{"compound": "LaY2Co4Ga2", "space_group": "C2/m", "method": "PET-OMat-S (machine-learned potential)", "incompressibility [GPa]": 92}
{"compound": "AsBrTe", "space_group": "P3m1", "method": "PET-MAD-S 1.6+D3(BJ) (machine-learned potential)", "incompressibility [GPa]": 24}
{"compound": "IrNiSi", "space_group": "P4/nmm", "method": "DFT-r2SCAN", "incompressibility [GPa]": 260}
{"compound": "CrN4NbV2", "space_group": "Cmmm", "method": "PET-OMat-S (machine-learned potential)", "incompressibility [GPa]": 252}
{"compound": "Fe3Ni6PdPt2", "space_group": "Pmm2", "method": "EAM (force field)", "incompressibility [GPa]": 177}
{"compound": "Gd3Ga5O12", "space_group": "Ia-3d", "method": "DFT-r2SCAN", "incompressibility [GPa]": 174, "expt.": "bulk modulus = 171 GPa (garnet)"}
{"compound": "Cs2NaInCl6", "space_group": "Fm-3m", "method": "DFT-PBEsol", "incompressibility [GPa]": 22}
{"compound": "chalcopyrite cadmium germanium arsenide", "method": "DFT-PBEsol", "incompressibility [GPa]": 61, "expt.": "bulk modulus = 69.7 GPa"}